Computed values

zinc-blende AlAs, substitutional ruthenium on the aluminum site (Ru_Al)
functional: r2SCAN
remark: this charge state isn't settled
r_min(Ru–As), charge state q = -1: 2.41 Å
off-center displacement of Ru (charge state -1): 0.01 Å